Simulation summary

Calculations on a neutral Y vacancy (site 3 of 3) in Y3GaAlN5 (Cm) (30-atom cell, from the pure elements) with PW91 (remark: doubtful: it includes the strain energy of another functional's geometry) yield a formation energy of 7.4 eV.
With PBE, we obtain for a neutral Ti vacancy defect (Vac_Ti) in monoclinic barium metatitanate (Pm) (30-atom supercell, referenced to the pure elements) a formation energy of 14.0 eV.
With PBE, we obtain for a neutral S-on-Sn antisite (S_Sn) in a sheet of stannic sulfide (36-atom cell, Sn-rich growth conditions) a formation energy of 3.5 eV.
With PBEsol, we obtain for a neutral F vacancy defect (Va_F) (1-fold site) in trigonal Rb4GaVF12 (P-3m1) (36-atom supercell, referenced to the pure elements) a formation energy of 3.1 eV.
Calculations on a neutral Si vacancy defect (Vac_Si) (site 5 of 5) in monoclinic ordered Si0.5Ge0.5 (Cm) (30-atom cell, Ge-rich growth conditions) with r2SCAN (remark: doubtful: it includes the strain energy of another functional's geometry) yield a formation energy of 3.9 eV.
With PBEsol, we obtain for a neutral O vacancy defect (Va_O) (site 3 of 3) in triclinic copper(II) metavanadate (P-1) (36-atom supercell, referenced to the pure elements) a formation energy of 2.6 eV.
With PW91, we obtain for a neutral Au-on-Pt antisite (Au_Pt) in hexagonal Ba2PtAuAs2 (P-6m2) (24-atom supercell, referenced to the pure elements) (remark: doubtful: it includes the strain energy of another functional's geometry) a formation energy of 0.2 eV.
Calculations on a neutral Se vacancy defect (Vac_Se) in 2H-molybdenum(IV) selenide (24-atom cell, Se-rich growth conditions) with vdW-DF (remark: doubtful: it includes the strain energy of another functional's geometry) yield a formation energy of 2.3 eV.